Relaxed structures from a DFT study of the ligand transfer F* + Zn(C2H5)2 → C2H5* + ZnF(C2H5), which hands C2H5 to a top Al atom (originally bonded to 3 O and 3 F) on fluorinated α-Al2O3(0001), with 15.3 F per nm²

They can include metastable forms and reference structures, such as a clean host or a free molecule. Learned potentials proposed many of the starting structures, and made any amorphous part.

A slab (Al42C4F42H10O42Zn), relaxed in r2SCAN+rVV10 with the first 28 atoms held:
141
Lattice="12.5758 0 0 -6.2879 10.891 0 0 0 25" pbc="T T F"
F 10.91 0.639 6
F 1.387 1.123 6.001
F 3.873 1.349 6.001
F 6.419 2.195 6.001
F 9.472 2.679 6
F -0.618 2.905 6
F 1.928 3.751 6
F 4.981 4.235 6
F 7.466 4.461 6
F -2.563 5.307 6
F 0.489 5.791 6
F 2.975 6.017 6
F 5.521 6.863 6
F -4.002 7.347 6
F -1.516 7.573 6
F 1.03 8.419 6.001
F 4.082 8.903 6
F 6.568 9.129 6
F -3.462 9.975 6
F -0.409 10.459 6
F 2.077 10.684 6
Al 5.391 1.038 6.824
Al 0.899 2.593 6.824
Al 8.984 4.149 6.824
Al 4.492 5.705 6.824
Al 0.001 7.261 6.824
Al -4.491 8.817 6.824
Al 3.594 10.373 6.824
Al 2.696 0.519 7.153
Al 10.78 2.075 7.152
Al 6.289 3.631 7.153
Al 1.798 5.186 7.153
Al -2.694 6.743 7.153
Al 5.391 8.298 7.153
Al 0.899 9.854 7.153
O 4.28 0.076 8.066
O 6.778 0.556 8.066
O 9.604 0.924 8.066
O -0.212 1.632 8.065
O 2.287 2.112 8.066
O 5.114 2.48 8.066
O 7.873 3.188 8.066
O 10.371 3.668 8.066
O 0.622 4.036 8.066
O 3.382 4.743 8.066
O 5.88 5.224 8.066
O 8.706 5.592 8.066
O -1.11 6.3 8.066
O 1.388 6.779 8.066
O 4.215 7.147 8.066
O 6.975 7.856 8.066
O -3.103 8.335 8.066
O -0.276 8.703 8.066
O 2.483 9.411 8.066
O 4.982 9.891 8.065
O -4.768 10.259 8.066
Al 0.001 0.001 8.88
Al 8.085 1.556 8.882
Al 3.595 3.111 8.881
Al -0.898 4.669 8.881
Al 7.187 6.224 8.881
Al 2.695 7.779 8.88
Al -1.796 9.335 8.882
Al 5.391 1.037 9.425
Al 0.9 2.594 9.425
Al 8.982 4.15 9.425
Al 4.492 5.705 9.426
Al 0.001 7.261 9.426
Al -4.49 8.817 9.426
Al 3.593 10.372 9.425
O 8.361 0.112 10.241
O 11.19 0.482 10.239
O 1.112 0.962 10.242
O 3.871 1.669 10.241
O 6.697 2.038 10.242
O 9.197 2.517 10.24
O -0.62 3.224 10.242
O 2.206 3.595 10.242
O 4.706 4.073 10.242
O 7.463 4.782 10.242
O -2.286 5.15 10.242
O 0.214 5.628 10.243
O 2.971 6.336 10.242
O 5.798 6.706 10.242
O 8.298 7.185 10.243
O -1.519 7.892 10.243
O 1.307 8.262 10.242
O 3.806 8.74 10.241
O 6.564 9.447 10.242
O -3.183 9.818 10.241
O -0.684 10.296 10.242
Al 2.697 0.52 11.162
Al 10.78 2.074 11.155
Al 6.289 3.631 11.163
Al 1.797 5.186 11.164
Al -2.694 6.742 11.164
Al 5.389 8.297 11.16
Al 0.898 9.854 11.163
Al 0.003 -0.001 11.475
Al 8.084 1.556 11.478
Al 3.595 3.113 11.477
Al -0.898 4.667 11.477
Al 7.187 6.225 11.478
Al 2.694 7.779 11.475
Al -1.796 9.336 11.478
F 7.055 0.402 12.31
F 9.606 1.235 12.3
F -0.489 1.465 12.313
F 2.565 1.957 12.307
F 5.109 2.798 12.311
F 7.602 3.027 12.307
F -1.927 3.509 12.309
F 0.616 4.352 12.312
F 3.108 4.581 12.311
F 6.158 5.069 12.311
F 8.701 5.911 12.312
F -1.384 6.135 12.312
F 1.666 6.624 12.311
F 4.209 7.466 12.31
F 6.699 7.695 12.311
F -2.825 8.181 12.311
F -0.28 9.021 12.31
F 2.211 9.248 12.31
F 5.251 9.739 12.308
F -4.77 10.575 12.304
F -2.28 10.805 12.31
H 0.983 1.581 14.444
H 9.15 2.507 14.548
H 2.316 10.865 14.504
H 6.802 9.937 14.589
H 2.234 0.708 15.317
C 1.173 0.977 15.334
H 7.607 2.124 15.301
Zn 10.947 0.102 15.355
C 9.052 0.472 15.37
C 8.688 1.963 15.376
C -6.019 10.631 15.401
H 1.021 1.631 16.197
H 2.325 10.873 16.247
H 9.019 2.452 16.295
H -5.813 10.074 16.322

A slab (Al42C4F42H10O42Zn), relaxed in r2SCAN+rVV10 with the first 28 atoms held:
141
Lattice="12.5758 0 0 -6.2879 10.891 0 0 0 25" pbc="T T F"
F 10.91 0.639 6
F 1.387 1.123 6.001
F 3.873 1.349 6.001
F 6.419 2.195 6.001
F 9.472 2.679 6
F -0.618 2.905 6
F 1.928 3.751 6
F 4.981 4.235 6
F 7.466 4.461 6
F -2.563 5.307 6
F 0.489 5.791 6
F 2.975 6.017 6
F 5.521 6.863 6
F -4.002 7.347 6
F -1.516 7.573 6
F 1.03 8.419 6.001
F 4.082 8.903 6
F 6.568 9.129 6
F -3.462 9.975 6
F -0.409 10.459 6
F 2.077 10.684 6
Al 5.391 1.038 6.824
Al 0.899 2.593 6.824
Al 8.984 4.149 6.824
Al 4.492 5.705 6.824
Al 0.001 7.261 6.824
Al -4.491 8.817 6.824
Al 3.594 10.373 6.824
Al 2.696 0.519 7.152
Al 10.78 2.075 7.152
Al 6.289 3.63 7.153
Al 1.797 5.187 7.153
Al -2.694 6.742 7.152
Al 5.39 8.298 7.153
Al 0.899 9.854 7.153
O 4.28 0.076 8.066
O 6.778 0.556 8.066
O 9.605 0.924 8.066
O -0.211 1.632 8.065
O 2.287 2.112 8.066
O 5.113 2.48 8.066
O 7.873 3.188 8.065
O 10.371 3.668 8.066
O 0.622 4.036 8.066
O 3.382 4.744 8.066
O 5.88 5.224 8.066
O 8.707 5.592 8.065
O -1.11 6.3 8.066
O 1.389 6.78 8.066
O 4.215 7.147 8.066
O 6.975 7.855 8.065
O -3.103 8.336 8.066
O -0.276 8.703 8.066
O 2.483 9.412 8.066
O 4.982 9.891 8.065
O -4.767 10.259 8.065
Al 0.001 0 8.878
Al 8.085 1.556 8.881
Al 3.594 3.112 8.881
Al -0.897 4.668 8.881
Al 7.187 6.223 8.88
Al 2.695 7.78 8.882
Al -1.796 9.336 8.882
Al 5.391 1.038 9.427
Al 0.9 2.594 9.426
Al 8.984 4.15 9.426
Al 4.492 5.705 9.426
Al 0.001 7.261 9.426
Al -4.489 8.817 9.425
Al 3.593 10.373 9.425
O 8.362 0.113 10.242
O 11.188 0.483 10.24
O 1.114 0.96 10.241
O 3.87 1.669 10.242
O 6.697 2.038 10.242
O 9.197 2.518 10.242
O -0.621 3.225 10.24
O 2.206 3.594 10.242
O 4.706 4.073 10.242
O 7.462 4.78 10.24
O -2.285 5.15 10.241
O 0.215 5.629 10.242
O 2.972 6.336 10.242
O 5.799 6.706 10.242
O 8.298 7.185 10.241
O -1.519 7.892 10.242
O 1.308 8.262 10.242
O 3.807 8.741 10.241
O 6.566 9.448 10.24
O -3.184 9.818 10.242
O -0.684 10.297 10.243
Al 2.696 0.519 11.162
Al 10.78 2.077 11.161
Al 6.289 3.63 11.163
Al 1.798 5.186 11.164
Al -2.694 6.742 11.163
Al 5.391 8.298 11.157
Al 0.9 9.855 11.165
Al -0.002 0.003 11.471
Al 8.087 1.556 11.478
Al 3.594 3.111 11.477
Al -0.897 4.669 11.477
Al 7.187 6.223 11.475
Al 2.695 7.78 11.477
Al -1.795 9.334 11.478
F 7.058 0.402 12.312
F 9.603 1.242 12.31
F -0.479 1.475 12.303
F 2.564 1.956 12.311
F 5.109 2.798 12.311
F 7.6 3.025 12.31
F -1.926 3.514 12.31
F 0.618 4.354 12.31
F 3.108 4.58 12.311
F 6.158 5.07 12.31
F 8.702 5.904 12.305
F -1.383 6.137 12.311
F 1.668 6.624 12.312
F 4.213 7.465 12.308
F 6.702 7.693 12.312
F -2.828 8.18 12.307
F -0.281 9.022 12.312
F 2.211 9.249 12.31
F 5.262 9.734 12.305
F -4.778 10.579 12.314
F -2.284 10.804 12.31
H 11.338 0.461 14.539
H 8.265 7.248 14.532
H 4.105 8.969 14.55
H -3.284 9.596 14.561
H -2.763 7.278 15.362
C -3.79 7.659 15.398
C -3.835 9.192 15.417
C 4.052 9.636 15.412
Zn -5.614 9.943 15.377
H 3.061 10.101 15.395
C 5.175 10.681 15.396
H 11.383 0.434 16.28
H 8.316 7.231 16.286
H 4.096 9.009 16.304
H -3.318 9.57 16.306

A slab (Al42C4F42H10O42Zn), relaxed in r2SCAN+rVV10 with the first 28 atoms held:
141
Lattice="12.5758 0 0 -6.2879 10.891 0 0 0 25" pbc="T T F"
F 10.91 0.639 6
F 1.387 1.123 6.001
F 3.873 1.349 6.001
F 6.419 2.195 6.001
F 9.472 2.679 6
F -0.618 2.905 6
F 1.928 3.751 6
F 4.981 4.235 6
F 7.466 4.461 6
F -2.563 5.307 6
F 0.489 5.791 6
F 2.975 6.017 6
F 5.521 6.863 6
F -4.002 7.347 6
F -1.516 7.573 6
F 1.03 8.419 6.001
F 4.082 8.903 6
F 6.568 9.129 6
F -3.462 9.975 6
F -0.409 10.459 6
F 2.077 10.684 6
Al 5.391 1.038 6.824
Al 0.899 2.593 6.824
Al 8.984 4.149 6.824
Al 4.492 5.705 6.824
Al 0.001 7.261 6.824
Al -4.491 8.817 6.824
Al 3.594 10.373 6.824
Al 2.696 0.519 7.153
Al 10.78 2.075 7.152
Al 6.289 3.631 7.153
Al 1.797 5.186 7.153
Al -2.694 6.742 7.153
Al 5.39 8.298 7.153
Al 0.899 9.854 7.153
O 4.28 0.076 8.066
O 6.778 0.556 8.066
O 9.605 0.924 8.066
O -0.212 1.632 8.065
O 2.287 2.112 8.066
O 5.113 2.48 8.066
O 7.873 3.188 8.066
O 10.371 3.668 8.066
O 0.622 4.036 8.066
O 3.382 4.744 8.066
O 5.88 5.223 8.066
O 8.706 5.591 8.066
O -1.11 6.3 8.066
O 1.388 6.779 8.066
O 4.215 7.147 8.066
O 6.975 7.855 8.066
O -3.103 8.336 8.066
O -0.276 8.703 8.066
O 2.483 9.411 8.066
O 4.981 9.891 8.065
O -4.768 10.259 8.065
Al 0.001 0 8.878
Al 8.085 1.556 8.881
Al 3.594 3.112 8.881
Al -0.898 4.668 8.882
Al 7.187 6.223 8.882
Al 2.695 7.779 8.881
Al -1.795 9.335 8.881
Al 5.391 1.037 9.425
Al 0.899 2.594 9.425
Al 8.983 4.149 9.426
Al 4.492 5.705 9.426
Al 0 7.261 9.426
Al -4.491 8.815 9.425
Al 3.593 10.372 9.425
O 8.361 0.112 10.242
O 11.188 0.483 10.24
O 1.112 0.961 10.24
O 3.871 1.668 10.241
O 6.697 2.038 10.242
O 9.197 2.516 10.241
O -0.621 3.224 10.242
O 2.206 3.593 10.243
O 4.706 4.072 10.242
O 7.463 4.78 10.242
O -2.285 5.15 10.241
O 0.214 5.629 10.242
O 2.972 6.336 10.242
O 5.799 6.705 10.241
O 8.299 7.184 10.242
O -1.52 7.892 10.242
O 1.307 8.261 10.242
O 3.807 8.74 10.242
O 6.564 9.448 10.241
O -3.185 9.817 10.242
O -0.685 10.296 10.243
Al 2.697 0.519 11.156
Al 10.779 2.075 11.161
Al 6.289 3.63 11.164
Al 1.797 5.186 11.164
Al -2.695 6.742 11.164
Al 5.39 8.296 11.163
Al 0.899 9.854 11.164
Al 8.085 1.556 11.477
Al 3.595 3.113 11.476
Al -0.899 4.668 11.478
Al 7.187 6.223 11.478
Al 2.695 7.779 11.477
Al -1.796 9.335 11.477
Al 6.286 10.889 11.47
F 7.056 0.401 12.311
F 9.601 1.242 12.311
F -0.485 1.465 12.311
F 2.567 1.954 12.308
F 5.109 2.797 12.311
F 7.6 3.024 12.311
F -1.93 3.512 12.306
F 0.616 4.355 12.31
F 3.106 4.578 12.312
F 6.158 5.068 12.311
F 8.702 5.909 12.31
F -1.383 6.137 12.312
F 1.667 6.624 12.31
F 4.21 7.466 12.311
F 6.701 7.694 12.307
F -2.826 8.181 12.311
F -0.282 9.022 12.312
F 2.209 9.247 12.312
F 5.259 9.737 12.31
F -4.774 10.582 12.308
F -2.285 10.803 12.312
H 1.144 2.827 14.334
H -1.355 2.416 14.705
H 6.748 9.055 14.703
H -4.099 9.268 14.711
Zn 1.043 0.523 15.278
C 0.759 2.434 15.28
C -5.007 9.497 15.28
H -0.831 3.943 15.402
C -0.704 2.857 15.464
H 1.379 2.887 16.063
H -1.096 2.547 16.436
H 7.79 7.768 16.608
C -4.936 8.85 16.668
H 6.724 9.015 17.24
H -4.113 9.252 17.262

A slab (Al42C2F41H5O42), relaxed in r2SCAN+rVV10 with the first 28 atoms held:
132
Lattice="12.5758 0 0 -6.2879 10.891 0 0 0 25" pbc="T T F"
F 10.91 0.639 6
F 1.387 1.123 6.001
F 3.873 1.349 6.001
F 6.419 2.195 6.001
F 9.472 2.679 6
F -0.618 2.905 6
F 1.928 3.751 6
F 4.981 4.235 6
F 7.466 4.461 6
F -2.563 5.307 6
F 0.489 5.791 6
F 2.975 6.017 6
F 5.521 6.863 6
F -4.002 7.347 6
F -1.516 7.573 6
F 1.03 8.419 6.001
F 4.082 8.903 6
F 6.568 9.129 6
F -3.462 9.975 6
F -0.409 10.459 6
F 2.077 10.684 6
Al 5.391 1.038 6.824
Al 0.899 2.593 6.824
Al 8.984 4.149 6.824
Al 4.492 5.705 6.824
Al 0.001 7.261 6.824
Al -4.491 8.817 6.824
Al 3.594 10.373 6.824
Al 2.692 0.518 7.157
Al 10.782 2.073 7.154
Al 6.288 3.63 7.152
Al 1.798 5.186 7.151
Al -2.693 6.742 7.152
Al 5.391 8.3 7.153
Al 0.9 9.855 7.15
O 4.276 0.075 8.068
O 6.777 0.557 8.063
O 9.605 0.925 8.063
O -0.207 1.632 8.07
O 2.285 2.11 8.066
O 5.112 2.479 8.065
O 7.872 3.19 8.066
O 10.371 3.668 8.065
O 0.622 4.036 8.063
O 3.383 4.742 8.062
O 5.881 5.224 8.064
O 8.707 5.594 8.066
O -1.11 6.299 8.065
O 1.388 6.779 8.063
O 4.215 7.145 8.061
O 6.975 7.859 8.07
O -3.102 8.339 8.069
O -0.275 8.702 8.061
O 2.482 9.413 8.06
O 4.987 9.89 8.072
O -4.769 10.26 8.079
Al -0.003 0.005 8.911
Al 8.084 1.555 8.877
Al 3.591 3.108 8.876
Al -0.895 4.665 8.878
Al 7.187 6.225 8.878
Al 2.696 7.782 8.872
Al -1.79 9.335 8.875
Al 5.381 1.041 9.43
Al 0.902 2.59 9.428
Al 8.984 4.149 9.424
Al 4.49 5.705 9.42
Al 0.002 7.257 9.421
Al -4.485 8.824 9.433
Al 3.601 10.376 9.424
O 8.365 0.113 10.236
O 11.199 0.485 10.233
O 3.863 1.667 10.247
O 6.696 2.039 10.241
O 9.195 2.516 10.236
O -0.62 3.223 10.238
O 2.208 3.6 10.231
O 4.713 4.076 10.236
O 7.466 4.786 10.242
O -2.286 5.15 10.239
O 0.212 5.626 10.239
O 2.967 6.332 10.233
O 5.799 6.709 10.235
O -1.517 7.893 10.235
O 1.305 8.26 10.236
O 3.795 8.728 10.216
O -0.675 10.293 10.229
O 1.114 0.962 10.266
O 8.302 7.191 10.251
O 6.585 9.449 10.28
O -3.189 9.817 10.276
Al 5.366 8.302 11.141
Al 2.66 0.51 11.229
Al 10.78 2.063 11.151
Al 6.294 3.634 11.16
Al 1.796 5.183 11.156
Al -2.685 6.738 11.158
Al 0.91 9.855 11.153
Al 8.085 1.558 11.471
Al 3.607 3.122 11.456
Al -0.897 4.657 11.472
Al 7.184 6.232 11.472
Al 2.687 7.772 11.465
Al -1.772 9.344 11.461
Al -6.238 10.888 11.547
F 5.115 9.75 12.23
F 7.059 0.4 12.305
F 9.594 1.241 12.306
F -0.51 1.484 12.318
F 2.567 2.002 12.3
F 5.113 2.808 12.31
F 7.602 3.027 12.309
F -1.936 3.511 12.301
F 0.62 4.345 12.306
F 3.114 4.588 12.298
F 6.162 5.074 12.309
F 8.698 5.93 12.318
F -1.379 6.123 12.31
F 1.658 6.621 12.304
F 4.2 7.447 12.294
F 6.67 7.693 12.315
F -2.763 8.169 12.327
F -0.265 9.022 12.303
F 2.216 9.244 12.301
F -2.214 10.836 12.296
H -4.081 9.639 12.894
C -4.792 10.457 12.936
H -5.659 9.834 13.191
C 1.736 0.384 14.223
H 2.764 0.728 14.3
H 1.092 1.261 14.275
H -4.756 10.657 15.099

A slab (Al42C4F42H10O42Zn), relaxed in r2SCAN+rVV10 with the first 28 atoms held:
141
Lattice="12.5758 0 0 -6.2879 10.891 0 0 0 25" pbc="T T F"
F 10.91 0.639 6
F 1.387 1.123 6.001
F 3.873 1.349 6.001
F 6.419 2.195 6.001
F 9.472 2.679 6
F -0.618 2.905 6
F 1.928 3.751 6
F 4.981 4.235 6
F 7.466 4.461 6
F -2.563 5.307 6
F 0.489 5.791 6
F 2.975 6.017 6
F 5.521 6.863 6
F -4.002 7.347 6
F -1.516 7.573 6
F 1.03 8.419 6.001
F 4.082 8.903 6
F 6.568 9.129 6
F -3.462 9.975 6
F -0.409 10.459 6
F 2.077 10.684 6
Al 5.391 1.038 6.824
Al 0.899 2.593 6.824
Al 8.984 4.149 6.824
Al 4.492 5.705 6.824
Al 0.001 7.261 6.824
Al -4.491 8.817 6.824
Al 3.594 10.373 6.824
Al 2.696 0.519 7.153
Al 10.78 2.075 7.152
Al 6.289 3.63 7.153
Al 1.797 5.186 7.153
Al -2.694 6.742 7.152
Al 5.39 8.298 7.153
Al 0.899 9.854 7.153
O 4.28 0.076 8.066
O 6.778 0.556 8.066
O 9.605 0.924 8.065
O -0.212 1.632 8.066
O 2.287 2.112 8.066
O 5.114 2.48 8.066
O 7.873 3.188 8.066
O 10.371 3.668 8.065
O 0.622 4.036 8.066
O 3.382 4.744 8.066
O 5.88 5.223 8.066
O 8.706 5.591 8.066
O -1.11 6.3 8.066
O 1.388 6.78 8.066
O 4.215 7.147 8.066
O 6.975 7.855 8.066
O -3.103 8.335 8.065
O -0.276 8.703 8.066
O 2.483 9.411 8.066
O 4.982 9.891 8.066
O -4.768 10.259 8.066
Al 0 0 8.882
Al 8.086 1.556 8.882
Al 3.594 3.111 8.88
Al -0.898 4.668 8.882
Al 7.187 6.224 8.881
Al 2.696 7.779 8.881
Al -1.796 9.335 8.881
Al 5.392 1.037 9.424
Al 0.898 2.595 9.425
Al 8.983 4.149 9.425
Al 4.492 5.705 9.426
Al 0.001 7.261 9.426
Al -4.491 8.816 9.425
Al 3.594 10.372 9.426
O 8.362 0.113 10.241
O 11.189 0.482 10.242
O 1.112 0.962 10.24
O 3.871 1.669 10.239
O 6.697 2.039 10.242
O 9.197 2.517 10.241
O -0.622 3.226 10.241
O 2.206 3.594 10.243
O 4.705 4.072 10.243
O 7.463 4.78 10.242
O -2.286 5.151 10.241
O 0.214 5.629 10.243
O 2.972 6.335 10.243
O 5.799 6.706 10.242
O 8.298 7.184 10.241
O -1.519 7.892 10.242
O 1.308 8.262 10.242
O 3.808 8.74 10.242
O 6.565 9.448 10.242
O -3.182 9.818 10.238
O -0.684 10.296 10.242
Al 2.696 0.519 11.15
Al 10.78 2.075 11.162
Al 6.289 3.629 11.163
Al 1.797 5.186 11.164
Al -2.695 6.742 11.161
Al 5.391 8.298 11.163
Al 0.9 9.854 11.164
Al 0 0.001 11.479
Al 8.087 1.556 11.476
Al 3.593 3.112 11.476
Al -0.898 4.668 11.477
Al 7.186 6.223 11.476
Al 2.696 7.779 11.477
Al -1.795 9.335 11.477
F 7.057 0.402 12.308
F 9.601 1.242 12.31
F -0.482 1.474 12.304
F 2.566 1.952 12.311
F 5.107 2.795 12.312
F 7.599 3.024 12.311
F -1.928 3.514 12.31
F 0.616 4.354 12.312
F 3.107 4.578 12.313
F 6.157 5.068 12.311
F 8.701 5.91 12.31
F -1.385 6.138 12.31
F 1.667 6.624 12.312
F 4.211 7.466 12.311
F 6.703 7.692 12.312
F -2.832 8.183 12.306
F -0.281 9.021 12.31
F 2.211 9.248 12.311
F 5.26 9.736 12.311
F -4.764 10.567 12.299
F -2.284 10.807 12.307
H 5.47 0.43 14.405
H 0.898 1.271 14.615
H -1.791 8.949 14.628
H 6.45 10.584 14.775
C 0.853 0.39 15.265
Zn -3.679 10.474 15.294
C -0.775 10.738 15.327
C -1.909 9.708 15.41
H 0.212 10.265 15.359
H 5.471 0.558 16.155
H -1.84 9.156 16.354
C 0.304 0.785 16.641
H -0.685 1.248 16.569
H 0.956 1.5 17.147
H -6.083 10.812 17.302

A slab (Al42C4F42H10O42Zn), relaxed in r2SCAN+rVV10 with the first 28 atoms held:
141
Lattice="12.5758 0 0 -6.2879 10.891 0 0 0 25" pbc="T T F"
F 10.91 0.639 6
F 1.387 1.123 6.001
F 3.873 1.349 6.001
F 6.419 2.195 6.001
F 9.472 2.679 6
F -0.618 2.905 6
F 1.928 3.751 6
F 4.981 4.235 6
F 7.466 4.461 6
F -2.563 5.307 6
F 0.489 5.791 6
F 2.975 6.017 6
F 5.521 6.863 6
F -4.002 7.347 6
F -1.516 7.573 6
F 1.03 8.419 6.001
F 4.082 8.903 6
F 6.568 9.129 6
F -3.462 9.975 6
F -0.409 10.459 6
F 2.077 10.684 6
Al 5.391 1.038 6.824
Al 0.899 2.593 6.824
Al 8.984 4.149 6.824
Al 4.492 5.705 6.824
Al 0.001 7.261 6.824
Al -4.491 8.817 6.824
Al 3.594 10.373 6.824
Al 2.696 0.519 7.153
Al 10.78 2.075 7.153
Al 6.289 3.631 7.153
Al 1.797 5.187 7.153
Al -2.694 6.742 7.152
Al 5.39 8.298 7.153
Al 0.899 9.854 7.153
O 4.28 0.076 8.066
O 6.779 0.556 8.066
O 9.605 0.924 8.066
O -0.212 1.632 8.066
O 2.287 2.112 8.066
O 5.114 2.48 8.066
O 7.873 3.188 8.066
O 10.371 3.668 8.065
O 0.622 4.036 8.066
O 3.381 4.744 8.066
O 5.88 5.224 8.066
O 8.706 5.591 8.065
O -1.11 6.3 8.066
O 1.388 6.78 8.066
O 4.215 7.147 8.066
O 6.974 7.855 8.065
O -3.103 8.335 8.065
O -0.276 8.703 8.066
O 2.483 9.411 8.066
O 4.981 9.891 8.066
O -4.768 10.259 8.066
Al 0 0 8.882
Al 8.086 1.556 8.881
Al 3.594 3.112 8.88
Al -0.898 4.668 8.882
Al 7.187 6.224 8.881
Al 2.696 7.779 8.881
Al -1.796 9.335 8.881
Al 5.392 1.037 9.424
Al 0.898 2.594 9.425
Al 8.983 4.149 9.425
Al 4.492 5.705 9.426
Al 0.001 7.261 9.426
Al -4.491 8.816 9.425
Al 3.594 10.372 9.426
O 8.362 0.113 10.242
O 11.189 0.482 10.242
O 1.113 0.961 10.241
O 3.871 1.669 10.239
O 6.697 2.038 10.242
O 9.196 2.517 10.242
O -0.622 3.226 10.241
O 2.206 3.594 10.242
O 4.705 4.073 10.242
O 7.463 4.78 10.242
O -2.286 5.15 10.241
O 0.214 5.629 10.243
O 2.972 6.336 10.242
O 5.799 6.706 10.243
O 8.298 7.184 10.24
O -1.519 7.892 10.242
O 1.308 8.261 10.242
O 3.807 8.74 10.242
O 6.565 9.448 10.242
O -3.182 9.818 10.238
O -0.684 10.297 10.242
Al 2.697 0.519 11.15
Al 10.78 2.075 11.162
Al 6.289 3.63 11.163
Al 1.797 5.186 11.164
Al -2.696 6.742 11.161
Al 5.391 8.298 11.162
Al 0.9 9.853 11.163
Al 0 0.001 11.479
Al 8.086 1.556 11.477
Al 3.593 3.112 11.475
Al -0.898 4.669 11.478
Al 7.186 6.224 11.476
Al 2.696 7.779 11.477
Al -1.795 9.333 11.478
F 7.056 0.401 12.312
F 9.601 1.242 12.31
F -0.482 1.474 12.304
F 2.566 1.952 12.309
F 5.107 2.797 12.311
F 7.598 3.024 12.311
F -1.928 3.514 12.31
F 0.616 4.353 12.312
F 3.107 4.578 12.312
F 6.158 5.068 12.311
F 8.701 5.91 12.31
F -1.385 6.138 12.31
F 1.667 6.624 12.311
F 4.211 7.465 12.311
F 6.702 7.693 12.312
F -2.835 8.183 12.302
F -0.28 9.02 12.309
F 2.21 9.248 12.311
F 5.26 9.736 12.311
F -4.764 10.567 12.299
F -2.282 10.807 12.307
H 0.971 1.283 14.596
H -1.476 9.669 14.728
H 6.31 10.714 14.757
H -2.434 8.22 14.919
C 0.808 0.415 15.244
Zn -3.858 10.256 15.258
C -2.24 9.203 15.362
C 0.321 0.877 16.623
H -0.597 1.469 16.553
H -0.782 8.431 16.804
C -1.694 9.036 16.786
H 1.064 1.499 17.127
H -1.45 9.997 17.244
H 0.109 0.034 17.284
H -2.416 8.544 17.442
